First-principles data

* GaI3 (I-42m): r²SCAN+D4 magnetic moment 0.0 μB per atom